Simulation summary

[r²SCAN] Fe₃CoB₄ [Pm]: mean Bader charge (Fe) = 0.55 e, mean Bader charge (Co) = 0.24 e, mean Bader charge (B) = -0.47 e
[r2SCAN+rVV10] LiTlTcBr6 [P-31c]: field gradient Vzz (Tc) = 0.149 ×10²¹ V/m², field gradient's asymmetry (Tc) = 0.85, quadrupole coupling size (Tc) = 0.466 MHz, highest NQR line (Tc) = 0.073 MHz, field gradient Vzz (Br) = 32.6 ×10²¹ V/m², field gradient's asymmetry (Br) = 0.23
[r²SCAN] Mg₂RhAu [P4/mmm]: wavelength (dip in reflectance) = 450 nm, reflectance (dip in reflectance) = 50 %
[r²SCAN] LaAlGe2O7 [P21/c]: mean electron effective mass = 0.44 m_e
[r²SCAN] CaCu₄P₃ [P4/mmm]: mean interband ε2 from 800 to 2500 nm = 10
[r2SCAN+rVV10] K₃Ce₂YSe₆ [C2/m]: mean electron effective mass = 9.80 m_e
[r²SCAN] PtAsP [P2₁3]: formation energy = -0.68 eV/atom
[r²SCAN] Ca₅Au₃ [I4/mcm]: plasma frequency = 2.92 eV, rms Fermi velocity = 4.06 ×10⁵ m/s, resistivity times mean free path = 24.8 ×10⁻¹⁶ Ω m², lowest plasma frequency = 2.80 eV, highest plasma frequency = 2.98 eV, resistivity times mean free path along best axis = 24.1 ×10⁻¹⁶ Ω m²
[r²SCAN] K₃Eu(BO₃)₂ [Pnnm]: site moments (Eu) = 5.96 μB
[r2SCAN+rVV10] MgSbS₂Br [C2/m]: mean Bader basin volume (Mg) = 5.8 Å³, mean Bader basin volume (Sb) = 21.8 Å³, mean Bader basin volume (S) = 27.3 Å³, mean Bader basin volume (Br) = 34.0 Å³
[r²SCAN] SrMg₂SnGe [I4mm]: formation energy = -0.51 eV/atom
[r²SCAN] CrCoGaC [P3̄m1]: net magnetic moment = 0.00 μB/atom